{"compound": "MgRuF6", "space_group": "R-3", "method": "r2SCAN", "single-axis rms displacement u_rms (Mg, 0 K) [angstrom]": 0.052, "single-axis rms displacement u_rms (Ru, 0 K) [angstrom]": 0.034, "single-axis rms displacement u_rms (F, 0 K) [angstrom]": 0.064}
{"compound": "K2(HF)4(HF2)F", "space_group": "P21/c", "method": "r2SCAN", "single-axis rms displacement u_rms (K, 0 K) [angstrom]": 0.066, "single-axis rms displacement u_rms (H, 0 K) [angstrom]": 0.132, "single-axis rms displacement u_rms (F, 0 K) [angstrom]": 0.084}
{"compound": "Lu2O2S", "space_group": "P-3m1", "method": "r2SCAN", "single-axis rms displacement u_rms (Lu, 0 K) [angstrom]": 0.029, "single-axis rms displacement u_rms (O, 0 K) [angstrom]": 0.052, "single-axis rms displacement u_rms (S, 0 K) [angstrom]": 0.047}
{"compound": "MgIn2(BO3)2", "space_group": "P-1", "method": "r2SCAN", "single-axis rms displacement u_rms (Mg, 0 K) [angstrom]": 0.053, "single-axis rms displacement u_rms (In, 0 K) [angstrom]": 0.038, "single-axis rms displacement u_rms (B, 0 K) [angstrom]": 0.053, "single-axis rms displacement u_rms (O, 0 K) [angstrom]": 0.058}
{"compound": "Al8C3N4", "space_group": "R-3m", "method": "r2SCAN", "single-axis rms displacement u_rms (Al, 0 K) [angstrom]": 0.044, "single-axis rms displacement u_rms (C, 0 K) [angstrom]": 0.050, "single-axis rms displacement u_rms (N, 0 K) [angstrom]": 0.050}
{"compound": "Sr4AlRuO8", "space_group": "Cmmm", "method": "r2SCAN", "single-axis rms displacement u_rms (Sr, 0 K) [angstrom]": 0.038, "single-axis rms displacement u_rms (Al, 0 K) [angstrom]": 0.043, "single-axis rms displacement u_rms (Ru, 0 K) [angstrom]": 0.029, "single-axis rms displacement u_rms (O, 0 K) [angstrom]": 0.057}
{"compound": "lautite (CuAsS)", "method": "r2SCAN", "single-axis rms displacement u_rms (Cu, 0 K) [angstrom]": 0.051, "single-axis rms displacement u_rms (As, 0 K) [angstrom]": 0.042, "single-axis rms displacement u_rms (S, 0 K) [angstrom]": 0.050}
{"compound": "Ga3AlO6", "space_group": "P-1", "method": "r2SCAN", "single-axis rms displacement u_rms (Ga, 0 K) [angstrom]": 0.035, "single-axis rms displacement u_rms (Al, 0 K) [angstrom]": 0.043, "single-axis rms displacement u_rms (O, 0 K) [angstrom]": 0.051}
{"compound": "Ag3Cr(NH3)6(CN)6·2H2O", "space_group": "P-1", "method": "r2SCAN+rVV10", "single-axis rms displacement u_rms (Ag, 0 K) [angstrom]": 0.059, "single-axis rms displacement u_rms (Cr, 0 K) [angstrom]": 0.048, "single-axis rms displacement u_rms (C, 0 K) [angstrom]": 0.079, "single-axis rms displacement u_rms (O, 0 K) [angstrom]": 0.086, "single-axis rms displacement u_rms (N, 0 K) [angstrom]": 0.081, "single-axis rms displacement u_rms (H, 0 K) [angstrom]": 0.159}
{"compound": "2H-AlN", "method": "r2SCAN", "single-axis rms displacement u_rms (Al, 0 K) [angstrom]": 0.041, "single-axis rms displacement u_rms (N, 0 K) [angstrom]": 0.047}
{"compound": "SC16 GaAs", "method": "r2SCAN", "single-axis rms displacement u_rms (Ga, 0 K) [angstrom]": 0.044, "single-axis rms displacement u_rms (As, 0 K) [angstrom]": 0.040}
{"compound": "HfZr2Se6", "space_group": "P-3m1", "method": "r2SCAN+rVV10", "single-axis rms displacement u_rms (Hf, 0 K) [angstrom]": 0.034, "single-axis rms displacement u_rms (Zr, 0 K) [angstrom]": 0.041, "single-axis rms displacement u_rms (Se, 0 K) [angstrom]": 0.040}
{"compound": "Sr4LaO(BO3)3", "space_group": "Cm", "method": "r2SCAN", "single-axis rms displacement u_rms (Sr, 0 K) [angstrom]": 0.042, "single-axis rms displacement u_rms (La, 0 K) [angstrom]": 0.036, "single-axis rms displacement u_rms (B, 0 K) [angstrom]": 0.054, "single-axis rms displacement u_rms (O, 0 K) [angstrom]": 0.064}
{"compound": "Gd2SCl4", "space_group": "C2/c", "method": "r2SCAN", "single-axis rms displacement u_rms (Gd, 0 K) [angstrom]": 0.037, "single-axis rms displacement u_rms (S, 0 K) [angstrom]": 0.050, "single-axis rms displacement u_rms (Cl, 0 K) [angstrom]": 0.059}
{"compound": "Cu6GeNbS8", "space_group": "P63mc", "method": "r2SCAN", "single-axis rms displacement u_rms (Cu, 0 K) [angstrom]": 0.051, "single-axis rms displacement u_rms (Ge, 0 K) [angstrom]": 0.041, "single-axis rms displacement u_rms (Nb, 0 K) [angstrom]": 0.036, "single-axis rms displacement u_rms (S, 0 K) [angstrom]": 0.050}
{"compound": "LaScTeO6", "space_group": "P-31c", "method": "r2SCAN", "single-axis rms displacement u_rms (La, 0 K) [angstrom]": 0.035, "single-axis rms displacement u_rms (Sc, 0 K) [angstrom]": 0.042, "single-axis rms displacement u_rms (Te, 0 K) [angstrom]": 0.029, "single-axis rms displacement u_rms (O, 0 K) [angstrom]": 0.057}
{"compound": "ferrobustamite (Ca5FeSi6O18)", "method": "r2SCAN+U", "single-axis rms displacement u_rms (Ca, 0 K) [angstrom]": 0.047, "single-axis rms displacement u_rms (Fe, 0 K) [angstrom]": 0.043, "single-axis rms displacement u_rms (Si, 0 K) [angstrom]": 0.041, "single-axis rms displacement u_rms (O, 0 K) [angstrom]": 0.059}
{"compound": "Ba3AlHO4", "space_group": "Pnma", "method": "r2SCAN", "single-axis rms displacement u_rms (Ba, 0 K) [angstrom]": 0.037, "single-axis rms displacement u_rms (Al, 0 K) [angstrom]": 0.044, "single-axis rms displacement u_rms (O, 0 K) [angstrom]": 0.065, "single-axis rms displacement u_rms (H, 0 K) [angstrom]": 0.158}
{"compound": "Rb3SbS3", "space_group": "P213", "method": "r2SCAN+rVV10", "single-axis rms displacement u_rms (Rb, 0 K) [angstrom]": 0.057, "single-axis rms displacement u_rms (Sb, 0 K) [angstrom]": 0.047, "single-axis rms displacement u_rms (S, 0 K) [angstrom]": 0.064}
{"compound": "BaPdSe2", "space_group": "Cmcm", "method": "r2SCAN+rVV10", "single-axis rms displacement u_rms (Ba, 0 K) [angstrom]": 0.044, "single-axis rms displacement u_rms (Pd, 0 K) [angstrom]": 0.041, "single-axis rms displacement u_rms (Se, 0 K) [angstrom]": 0.045}
{"compound": "Pb4Cu(SO4)2(OH)6", "space_group": "P-1", "method": "r2SCAN", "single-axis rms displacement u_rms (Pb, 0 K) [angstrom]": 0.037, "single-axis rms displacement u_rms (Cu, 0 K) [angstrom]": 0.045, "single-axis rms displacement u_rms (H, 0 K) [angstrom]": 0.138, "single-axis rms displacement u_rms (S, 0 K) [angstrom]": 0.048, "single-axis rms displacement u_rms (O, 0 K) [angstrom]": 0.068}
{"compound": "Na2Ba2UO2S4", "space_group": "P-1", "method": "r2SCAN", "single-axis rms displacement u_rms (Na, 0 K) [angstrom]": 0.077, "single-axis rms displacement u_rms (Ba, 0 K) [angstrom]": 0.040, "single-axis rms displacement u_rms (U, 0 K) [angstrom]": 0.029, "single-axis rms displacement u_rms (O, 0 K) [angstrom]": 0.062, "single-axis rms displacement u_rms (S, 0 K) [angstrom]": 0.058}
{"compound": "MnGaAlO4", "space_group": "Cmcm", "method": "r2SCAN+U", "single-axis rms displacement u_rms (Mn, 0 K) [angstrom]": 0.043, "single-axis rms displacement u_rms (Ga, 0 K) [angstrom]": 0.038, "single-axis rms displacement u_rms (Al, 0 K) [angstrom]": 0.044, "single-axis rms displacement u_rms (O, 0 K) [angstrom]": 0.054}
{"compound": "Rb4PbBr6", "space_group": "R-3c", "method": "r2SCAN+rVV10", "single-axis rms displacement u_rms (Rb, 0 K) [angstrom]": 0.059, "single-axis rms displacement u_rms (Pb, 0 K) [angstrom]": 0.040, "single-axis rms displacement u_rms (Br, 0 K) [angstrom]": 0.057}